Computed values

Crystal, Space group, Case, Theory, Result
trigonal ordered BaAl0.25In0.75SnH, #156, -, r²SCAN, hole effective mass m_h* harmonically averaged over directions 0.089 m₀; mixing energy relative to BaInSnH and BaAlSnH in the P3m1 structure 1.047 meV atom⁻¹
tetragonal Mg3Sc4Hf, #123, "(110) surface, 9.1 Å thick layer", r2SCAN+SOC, "near-Fermi-level density of states (DOS, window half-width ≈ 0.2 eV) 1.167 states/eV per atom"